DFT results

[r2SCAN+rVV10] K₂BaSnTe₄ in I-42m: calculated Kane energy of the transition across the least direct gap = 0.00 eV